Simulation summary

C$_4$H$_9$NO$_4$Se in Pc, #7, at 3 GPa | r2SCAN+D3(BJ) | m$_h$* (harmonic average over directions): 1.521 mₑ